{"compound": "BaAgInSe3", "space_group": "P21/m", "method": "r2SCAN + spin-orbit coupling", "remark": "The undoped crystal's own electrons and holes change the coefficient by 10 μV/K or more up to 10¹⁸ per cm³ at 900 K, and the second set's often at heavier doping and lower temperature too. Those values hang on the gap, and on giving electrons and holes the same relaxation time. r2SCAN usually makes a gap too narrow. HSE06 gives these bands a gap of 1.30 eV", "undoped carriers of each sign (600 K) [per cm³]": 4.5e+15, "undoped carriers of each sign (900 K) [per cm³]": 2.2e+17}
{"compound": "BeGeAsP", "space_group": "Cc", "method": "r2SCAN + spin-orbit coupling", "remark": "The undoped crystal's own electrons and holes change the coefficient by 10 μV/K or more up to 10¹⁸ per cm³ at 900 K, and the second set's often at heavier doping and lower temperature too. Those values hang on the gap, and on giving electrons and holes the same relaxation time. r2SCAN usually makes a gap too narrow. HSE06 gives these bands a gap of 1.33 eV", "undoped carriers of each sign (600 K) [per cm³]": 4.5e+15, "undoped carriers of each sign (900 K) [per cm³]": 2e+17}
{"compound": "hexagonal Pd2Ge", "space_group": "P-62m", "method": "r2SCAN + spin-orbit coupling", "remark": "The undoped crystal's own electrons and holes change the coefficient by 10 μV/K or more up to 10²¹ per cm³ at 300 K, up to 10²¹ at 600 K and up to 10²¹ at 900 K, and the second set's often at heavier doping and lower temperature too. Those values hang on the overlap, and on giving electrons and holes the same relaxation time. HSE06 gives these bands no gap", "undoped carriers of each sign (300 K) [per cm³]": 2.7e+21, "undoped carriers of each sign (600 K) [per cm³]": 2.7e+21, "undoped carriers of each sign (900 K) [per cm³]": 2.8e+21}
{"compound": "SrCaSn2Te4", "space_group": "P2/m", "method": "HSE06 + spin-orbit coupling", "undoped carriers of each sign (900 K) [per cm³]": 5.8e+15}
{"compound": "AgPSe3", "space_group": "C2/m", "method": "r2SCAN + spin-orbit coupling", "remark": "The undoped crystal's own electrons and holes change the coefficient by 10 μV/K or more up to 10¹⁹ per cm³ at 900 K, and the second set's often at heavier doping and lower temperature too. Those values hang on the gap, and on giving electrons and holes the same relaxation time. r2SCAN usually makes a gap too narrow. HSE06 gives these bands a gap of 1.53 eV", "undoped carriers of each sign (600 K) [per cm³]": 1.9e+16, "undoped carriers of each sign (900 K) [per cm³]": 9.8e+17}
{"compound": "Rb2Se2", "space_group": "P-62m", "method": "HSE06 + spin-orbit coupling", "undoped carriers of each sign (900 K) [per cm³]": 4.5e+15}
{"compound": "CaBe2P2", "space_group": "P-3m1", "method": "r2SCAN + spin-orbit coupling", "remark": "The undoped crystal's own electrons and holes change the coefficient by 10 μV/K or more up to 10¹⁸ per cm³ at 900 K, and the second set's often at heavier doping and lower temperature too. Those values hang on the gap, and on giving electrons and holes the same relaxation time. r2SCAN usually makes a gap too narrow. HSE06 gives these bands a gap of 1.36 eV", "undoped carriers of each sign (600 K) [per cm³]": 6.9e+15, "undoped carriers of each sign (900 K) [per cm³]": 3.2e+17}
{"compound": "BeZnSn2As4", "space_group": "I-42m", "method": "r2SCAN + spin-orbit coupling", "remark": "The undoped crystal's own electrons and holes change the coefficient by 10 μV/K or more up to 10¹⁸ per cm³ at 600 K and up to 10¹⁹ at 900 K, and the second set's often at heavier doping and lower temperature too. Those values, of which some even have their sign reversed, hang on the gap, and on giving electrons and holes the same relaxation time. r2SCAN usually makes a gap too narrow. HSE06 gives these bands a gap of 0.73 eV", "undoped carriers of each sign (300 K) [per cm³]": 1.9e+15, "undoped carriers of each sign (600 K) [per cm³]": 3e+17, "undoped carriers of each sign (900 K) [per cm³]": 2.4e+18}
{"compound": "Pb(SeO3)2", "space_group": "P21/c", "method": "r2SCAN + spin-orbit coupling", "undoped carriers of each sign (900 K) [per cm³]": 2e+15}
{"compound": "MoSi2-type OsAl2", "method": "r2SCAN + spin-orbit coupling", "remark": "The undoped crystal's own electrons and holes change the coefficient by 10 μV/K or more up to 10¹⁸ per cm³ at 600 K and up to 10¹⁹ at 900 K, and the second set's often at heavier doping and lower temperature too. Those values hang on the gap, and on giving electrons and holes the same relaxation time. HSE06 gives these bands a gap of 1.05 eV", "undoped carriers of each sign (300 K) [per cm³]": 1.2e+15, "undoped carriers of each sign (600 K) [per cm³]": 5.8e+17, "undoped carriers of each sign (900 K) [per cm³]": 6.5e+18}
{"compound": "HgSnSe", "space_group": "P3m1", "method": "HSE06 + spin-orbit coupling", "undoped carriers of each sign (300 K) [per cm³]": 1.9e+20, "undoped carriers of each sign (600 K) [per cm³]": 2.3e+20, "undoped carriers of each sign (900 K) [per cm³]": 2.9e+20}
{"compound": "TlPbI3", "space_group": "Cmcm", "method": "r2SCAN + spin-orbit coupling", "undoped carriers of each sign (900 K) [per cm³]": 2.4e+15}